Relaxed structures from a DFT study of interstitial O near the interface of amorphous HfO2 on amorphous In3GaZn2O8

They can include metastable forms and reference structures, such as a clean host or a free molecule. Learned potentials proposed many of the starting structures, and made any amorphous part.

A periodic cell (Ga20Hf80In60O321Zn40, charge -2), relaxed in HSE06:
521
Lattice="11 11 0 -11 11 0 0 0 26.6804" pbc="T T T"
O -5.713 14.348 0.106
O 4.102 5.876 0.316
O 4.325 16.71 0.322
In 1.727 20.213 0.279
In 1.805 9.213 0.356
O -5.953 10.938 0.507
O 5.053 11.141 0.586
Ga 0.851 4.106 0.713
O -7.507 8.253 0.727
Ga 0.786 15.063 0.758
O -0.503 5.455 0.909
O 3.649 8.45 0.933
In -1.361 12.782 0.948
O -0.546 16.375 0.906
In -1.315 1.843 0.956
O 0.221 7.873 1.113
Zn -5.949 12.743 1.136
Zn 5.057 13 1.147
O 0.432 18.742 1.099
O -3.947 5.353 1.397
Zn 6.887 7.434 1.398
O -3.966 16.372 1.439
O -3.674 9.682 1.528
O 7.343 9.677 1.465
Zn -4.082 7.45 1.565
O -2.138 18.39 1.587
In -1.359 9.374 1.812
In -1.415 20.409 1.802
O 0.611 2.605 1.879
O 0.763 10.241 1.9
In -9.131 11.931 1.949
In 1.947 11.963 1.925
O 0.579 13.569 1.914
O 0.685 21.187 1.903
O 1.907 5.078 1.969
In -6.149 9.5 2.004
O 1.908 16.054 1.968
In 4.951 9.616 2.062
Zn 7.223 11.514 2.133
Zn -5.23 15.072 2.074
In 3.651 17.506 2.091
In 3.664 6.606 2.179
In -2.103 5.247 2.349
Ga 0.661 6.464 2.345
O -2.257 7.447 2.264
Zn -3.779 11.397 2.412
O -7.465 13.12 2.444
In -2.129 16.282 2.383
Ga 0.727 17.455 2.409
O -1.756 11.38 2.474
O 9.226 11.406 2.468
O -4.581 13.237 2.526
O 3.563 13.205 2.463
O 6.47 13.368 2.509
Zn 6.008 15.225 2.524
O -1.816 3.193 2.773
O -5.672 7.614 2.818
O 5.433 7.644 2.826
O -1.842 14.217 2.8
O -7.905 10.395 2.934
O 3.137 10.483 3.016
Zn 3.025 3.836 3.232
O 2.026 7.411 3.194
O 4.622 5.022 3.34
Zn 2.999 14.852 3.291
O 2.118 18.345 3.271
O 4.589 16.045 3.466
O -5.276 10.682 3.617
O 5.822 10.827 3.586
O -0.463 5.831 3.672
In 1.539 9.308 3.728
O -0.514 16.985 3.661
In 1.521 20.232 3.705
O -0.679 9.161 3.936
Zn -6.818 11.847 3.863
Zn 4.221 11.918 3.895
O -0.743 20.116 3.902
In 0.009 3.465 3.996
Zn 7.779 13.417 3.986
Zn -3.312 13.505 3.96
In -0.02 14.357 4.017
O -3.175 5.544 4.234
O 0.654 1.332 4.292
O 0.636 12.313 4.35
O -3.081 16.652 4.287
In -1.85 7.409 4.489
In -1.084 11.149 4.526
In 9.956 11.153 4.507
In 5.805 6.543 4.631
In -5.285 6.563 4.712
In -1.765 18.412 4.686
O 1.893 3.959 4.774
O 1.821 15.014 4.771
O 7.287 8.112 4.912
O -3.031 11.685 4.923
O -3.795 8.049 4.992
O 8.041 11.687 4.979
In 6.64 9.957 5.322
In -4.404 9.914 5.365
O -7.545 12.307 5.531
O 3.807 6.903 5.629
O 3.452 12.352 5.556
O -1.21 3.657 5.655
O -3.934 14.109 5.708
O 7.047 14.068 5.7
O -1.197 14.699 5.674
O 3.793 17.883 5.722
O -9.17 9.26 5.753
O 1.837 9.307 5.779
Ga -2.932 4.634 5.857
Ga -2.903 15.663 5.884
In 2.601 5.26 6.215
In -9.492 12.175 6.24
O 4.728 9.71 6.311
In 1.505 12.088 6.276
In 2.575 16.238 6.255
O -4.728 5.467 6.378
O -1.15 7.856 6.443
O -6.288 9.691 6.385
O -4.699 16.516 6.36
Ga -7.676 8.452 6.547
Ga 3.347 8.456 6.51
O -0.392 11.016 6.538
O 10.664 11.03 6.527
O -1.093 18.899 6.575
Zn 0.229 9.128 6.913
Ga -6.772 11.395 6.941
Ga 4.242 11.393 6.93
In -3.385 12.426 6.936
Zn -5.5 14.591 6.882
Zn 5.483 14.57 6.893
In 7.616 12.419 6.968
Zn 0.306 20.17 6.98
O -3.564 10.368 7.218
O 7.428 10.356 7.219
O -5.445 12.56 7.403
O 5.555 12.555 7.423
O 3.828 4.256 7.499
O -2.232 5.271 7.472
O 1.014 5.496 7.475
O 3.802 15.223 7.524
O -2.209 16.296 7.498
O 0.999 16.488 7.519
In -0.444 3.966 7.66
In -0.439 14.946 7.691
O 0.838 2.255 7.923
Ga -1.879 7.026 7.869
O -8.3 11.286 7.929
O 2.72 11.266 7.931
O 0.829 13.221 7.939
Ga -1.855 18.031 7.959
O -1.928 2.288 8.086
O -1.942 13.293 8.08
Zn -4.635 6.026 8.182
O 2.845 8.078 8.249
Zn -4.629 17.044 8.179
O 2.805 19.091 8.282
In -0.721 11.551 8.573
In 10.305 11.564 8.566
O -3.475 7.543 8.719
O 7.534 7.545 8.754
O 0.444 9.722 8.822
O -4.671 15.069 8.816
O 6.314 15.056 8.837
O 0.465 20.744 8.877
Zn 1.465 6.711 8.958
Zn 1.457 17.704 9
In -3.984 9.64 9.087
In 7.023 9.649 9.097
O -0.626 7.004 9.239
O -0.601 18.001 9.313
Zn -5.576 12.313 9.417
Zn 5.417 12.306 9.432
Zn -8.873 12.914 9.353
Zn 2.123 12.9 9.364
In 4.303 4.45 9.542
In -8.396 9.777 9.535
In 2.579 9.752 9.515
O -5.99 10.382 9.581
O 5.011 10.375 9.58
In 4.293 15.445 9.561
In -2.985 3.338 9.748
O -1.984 10.029 9.737
O 9.03 10.021 9.745
O 7.284 12.233 9.74
O -0.971 4.213 9.782
O -5.744 6.404 9.829
O 5.274 6.397 9.839
O -3.717 12.249 9.752
In -2.989 14.339 9.762
O -0.976 15.213 9.811
O -7.018 13.441 9.886
O 3.972 13.432 9.901
O 2.657 5.641 10.23
Ga -0.526 8.772 10.224
O 2.647 16.634 10.264
Ga -0.509 19.784 10.271
O -0.576 1.178 10.519
O -0.591 12.181 10.523
Ga -1.213 5.885 10.741
O 1.296 8.014 10.672
O -8.69 11.431 10.749
O 2.295 11.413 10.742
O 1.315 19.014 10.729
Ga -1.213 16.883 10.796
In -4.007 7.033 10.977
In 6.999 7.037 11.001
In 3.778 7.155 11.129
In 3.76 18.171 11.124
O 1.643 2.944 11.164
O -3.002 5.249 11.152
O -4.366 9.05 11.157
O 6.631 9.051 11.164
O 1.639 13.942 11.198
O -3.002 16.247 11.182
O -1.848 7.638 11.302
In -2.486 11.562 11.264
In 8.525 11.563 11.253
O -1.85 18.642 11.342
O -7.434 9.133 11.54
O 3.553 9.118 11.524
Ga -5.843 10.116 11.546
Ga 5.145 10.104 11.537
In -0.392 3.012 11.579
In -0.399 14.007 11.595
O -2.487 2.689 11.765
Zn 0.739 11.362 11.848
O -2.492 13.687 11.787
Zn -10.248 11.363 11.851
In -7.446 12.904 11.92
In 3.548 12.899 11.927
O 4.042 4.051 12.099
In 2.025 4.763 12.078
O -0.136 5.219 12.136
O -0.218 9.665 12.058
O 4.034 15.05 12.112
In 2.022 15.762 12.123
O -0.211 20.669 12.093
O -5.583 11.874 12.225
O 5.407 11.86 12.225
O -0.133 16.216 12.181
O -5.61 6.738 12.536
O 5.4 6.734 12.556
In 1.31 8.307 12.743
In 1.307 19.302 12.797
Zn -2.959 4.199 12.894
Zn -2.963 15.189 12.925
O -2.947 10.674 13.036
O 8.056 10.684 13.027
O -0.182 1.496 13.15
O 2.581 6.57 13.123
In -1.885 8.772 13.064
In -1.892 19.782 13.094
O -0.178 12.494 13.165
O 2.585 17.576 13.183
Ga 4.968 5.075 13.273
Ga 4.964 16.089 13.269
O -8.385 11.992 13.557
O 2.62 12.003 13.568
O 5.203 9.834 13.668
O -5.797 9.85 13.665
O -0.305 7.471 13.832
O -4.618 15.081 13.819
O 6.387 15.095 13.79
O 1.218 3.898 13.905
O -0.314 18.477 13.871
Zn -5.13 8.042 13.966
Zn 5.857 8.027 14.01
O 1.225 14.92 13.966
O -3.273 7.715 14.077
O 7.72 7.734 14.113
Hf -4.647 11.421 14.219
Hf 6.354 11.399 14.211
Hf -0.034 5.555 14.336
Zn -7.624 10.359 14.335
Zn 3.374 10.361 14.323
O -1.803 4.569 14.401
O -1.804 15.578 14.428
Hf -0.035 16.566 14.389
O 2.245 8.769 14.574
Hf 1.191 2.017 14.681
Zn -1.207 11.714 14.726
Zn 9.785 11.73 14.69
Hf 1.188 13.011 14.695
O 2.231 19.758 14.654
O 4.308 5.297 14.999
O 4.316 16.297 15.005
O -5.793 12.93 15.108
O 5.22 12.923 15.093
Hf 3.101 6.997 15.303
Hf 3.13 17.987 15.347
O -10.515 10.94 15.379
O 0.505 10.942 15.388
O -2.936 11.482 15.391
O 8.073 11.457 15.382
Zn -2.702 6.72 15.567
Zn -2.719 17.725 15.595
O -0.552 2.434 15.656
O -6.11 7.972 15.656
O 4.868 7.967 15.698
O -0.552 13.434 15.675
O 1.483 5.849 15.761
Hf -5.201 14.909 15.798
Hf 5.838 14.901 15.768
O 1.478 16.915 15.836
O -0.984 5.944 16.221
O -5.149 10.762 16.173
O 5.863 10.76 16.182
O -8.548 13.37 16.225
O 2.472 13.37 16.229
O -7.891 10.724 16.281
O 3.141 10.699 16.285
O -1.004 16.951 16.26
Hf -1.726 3.865 16.435
O -4.041 5.455 16.381
O -3.53 13.826 16.402
O 7.497 13.817 16.379
O -4.067 16.467 16.393
Hf -1.747 14.858 16.454
Hf -9.633 9.738 16.671
Hf 1.386 9.722 16.689
Hf 4.341 12.217 16.84
Hf -6.66 12.212 16.86
O 2.374 7.808 17.116
O -3.349 7.938 17.051
O 7.622 7.954 17.077
Hf -5.179 8.928 17.183
Hf 5.782 8.945 17.223
Hf -3.219 11.941 17.328
Hf 7.796 11.93 17.309
O -6.393 14.4 17.341
O 4.678 14.41 17.331
O 2.494 18.836 17.27
O -0.217 8.291 17.359
O -0.211 19.294 17.383
O 0.163 4.122 17.588
Hf 0.669 6.419 17.592
O 0.136 15.13 17.601
O -1.531 10.712 17.657
O 9.477 10.698 17.663
Hf 0.633 17.419 17.667
Hf 2.054 3.332 17.907
Hf 2.014 14.329 17.904
O -1.743 2.102 18.227
O -2.342 4.682 18.208
O -1.75 13.105 18.23
O -2.368 15.67 18.224
Hf -3.894 6.039 18.346
Hf -1.939 8.829 18.334
O -5.057 12.288 18.333
O 5.956 12.292 18.307
Hf -1.966 19.823 18.35
O -5.688 7.393 18.411
Hf -3.916 17.035 18.357
O 5.325 7.419 18.49
O -6.51 9.895 18.495
O -3.781 10.03 18.491
O 7.229 10.051 18.52
O -9.714 10.669 18.465
O 1.319 10.696 18.458
O 4.514 9.919 18.572
O 2.217 5.209 18.69
O -7.638 12.877 18.68
O 3.379 12.911 18.666
O 2.183 16.191 18.715
O 0.911 2.139 19.107
O 0.912 13.157 19.111
Hf -0.507 0.589 19.217
Hf -0.487 11.576 19.215
O -5.045 15.822 19.279
O 6.002 15.83 19.327
Hf -0.918 3.707 19.43
Hf -7.395 8.146 19.355
Hf 5.25 14.019 19.428
O -0.271 5.927 19.482
O -2.636 7.218 19.494
Hf -5.786 14.034 19.506
Hf -0.958 14.691 19.451
O -0.319 16.877 19.517
O -2.639 18.201 19.503
Hf 3.756 8.175 19.612
O 1.487 18.717 19.735
O 1.64 7.785 19.771
O -0.896 9.505 19.931
Hf -5.118 10.686 19.996
Hf 5.936 10.77 20.035
O -0.994 20.503 20.006
Hf -8.5 11.669 20.081
Hf 2.525 11.702 20.092
O 6.841 13.45 20.489
O -4.185 13.52 20.536
Hf 1.566 5.829 20.627
Hf 1.525 16.785 20.645
O 3.623 17.59 20.647
O -1.159 1.96 20.686
O -2.247 4.537 20.734
O -8.283 9.701 20.718
O -6.481 12.013 20.712
O 4.541 12.09 20.716
O -1.147 12.943 20.683
O 3.686 6.588 20.834
O 2.774 9.787 20.817
O -2.291 15.512 20.75
O -5.925 9.015 20.871
O 0.501 3.996 20.993
O 5.132 9.099 20.97
O -10.362 11.189 20.986
O 0.674 11.224 20.98
O 0.485 15.001 21.041
Hf -1.657 6.391 21.14
O 4.312 14.722 21.121
Hf 0.756 9.102 21.216
O -6.71 14.687 21.213
Hf -1.716 17.355 21.168
Hf 0.71 20.079 21.186
O -3.683 10.656 21.329
O 7.369 10.697 21.372
O -8.686 12.893 21.717
O 2.317 12.963 21.711
O 0.129 7.088 21.83
O 0.104 17.976 21.888
Hf -3.487 3.499 21.973
Hf -3.565 14.57 22.047
Hf 0.341 2.158 22.056
O -2.954 7.63 22.085
Hf 0.326 13.142 22.073
O -2.963 18.641 22.091
Hf 4.428 16.518 22.199
O -4.552 5.219 22.377
O -4.676 16.247 22.433
O 2.122 5.556 22.509
O 2.277 16.654 22.53
Hf 4.261 5.535 22.561
Hf -7.081 9.093 22.567
Hf -2.82 9.547 22.629
O -0.829 9.592 22.636
Hf 8.269 9.555 22.631
Hf -6.815 13.097 22.639
Hf 4.168 13.202 22.644
Hf 3.985 9.232 22.704
O 1.973 19.549 22.805
O -0.73 20.409 22.797
O 2.062 8.575 22.862
O -2.081 5.419 23.089
O -6.759 10.965 23.106
O 4.233 11.162 23.138
O -2.225 16.371 23.099
O -6.158 7.354 23.245
O -4.761 13.303 23.25
O -2.079 2.642 23.252
O 5.007 7.494 23.311
O 6.228 13.388 23.254
O -2.09 13.64 23.259
O 4.07 15.096 23.607
O 0.626 0.669 23.719
O 0.611 11.674 23.713
O -6.836 14.837 23.712
O 0.454 3.217 23.798
Hf -3.707 6.608 23.797
O 0.435 14.248 23.814
Hf -3.858 17.669 23.807
Hf 1.362 17.869 23.832
Hf 1.463 6.905 23.952
O 7.372 8.722 24.243
O -2.411 10.916 24.228
O 8.669 10.962 24.227
O -3.715 8.658 24.271
Hf -1.231 4.206 24.522
O 3.294 6.019 24.494
Hf -1.279 15.204 24.513
Hf -0.556 10.257 24.63
O -7.785 12.723 24.568
O 3.217 12.94 24.58
Hf -3.437 12.689 24.664
Hf 7.573 12.73 24.676
Hf -0.463 21.271 24.697
O 0.004 8.322 24.786
O -7.243 9.128 24.836
O 3.985 9.371 24.848
O -0.083 16.918 24.89
O -5.195 5.814 25.003
O 0.085 5.765 24.957
O -4.873 11.217 24.965
O 6.194 11.238 24.965
O 2.825 17.287 25.04
O 5.748 5.758 25.062
Hf 1.212 1.907 25.248
O 0.594 19.506 25.241
Hf -6.878 11.04 25.251
Hf 4.191 11.258 25.323
Hf 1.162 12.883 25.266
O -2.927 3.538 25.471
O -2.54 6.292 25.489
O -2.958 14.506 25.466
O -2.62 17.317 25.496
Hf 3.956 4.339 25.646
Hf -6.475 7.351 25.616
Hf 3.812 15.293 25.574
Hf 4.322 7.459 25.662
O 2.208 7.721 25.688
Hf 7.296 9.866 26.042
Hf -3.741 9.893 26.136
O -0.118 0.595 26.193
O -0.378 3.147 26.197
O 2.2 3.544 26.238
Hf -0.886 7.127 26.172
O -0.151 11.528 26.17
O -0.423 14.093 26.195
O -1.686 20.181 26.247
Zn -4.249 4.671 26.303
O -1.774 9.165 26.343
O 5.279 14.164 26.327
O 2.129 14.513 26.3
Zn -4.025 15.868 26.275
Hf -0.979 18.118 26.362
O 6.087 8.254 26.457
O -8.602 11.244 26.53
O 2.394 11.33 26.499
O -4.919 8.235 26.595
O -3.042 11.958 26.621
O 7.983 11.995 26.66
